Computed values

vdW-DF2 run on Mg₂Pd₃Sb (P3̄m1), Pd(Mg)⁰ center (site 1 of 3), 36-atom supercell finished: density of states within about 0.4 eV of the Fermi level = 0.363 states/eV per atom
PET-MAD-S 1.6 (machine-learned potential) run on ZrSSe (Pnma) finished: volume = 21.9 Å³/atom
r2SCAN+rVV10 run on WO₂Cl₂ (Cc), two-dimensional (2D) nanosheet, 1 layer thick finished: mean distance to the nearest neighbour = 1.973 Å, height between the outermost atoms = 4.527 Å, lattice constant a = 3.867 Å, lattice constant b = 7.629 Å
GGA-PBEsol run on CoPt₃Ni₂ (C2/m) finished: density of states within about 0.4 eV of the Fermi level = 1.315 states/eV per atom, spin polarisation near the Fermi level = -37.48 %, largest spin moment on one atom = 1.945 μB